Q: What does r2SCAN give for GdHfGe [P4/nmm]?
A: The cell volume per atom is 23.2 Å3/atom.

Task: estimate the r2SCAN+rVV10 result for Ba5In2Sb6 [Pbam].
Answer: cell volume per atom 38.0 Å3/atom

Task: estimate the r2SCAN+rVV10 result for Th3Al4 [Immm].
Answer: cell volume per atom 25.4 Å3/atom

Q: What does r2SCAN give for ScPdSn [Pnma]?
A: The cell volume per atom is 19.9 Å3/atom.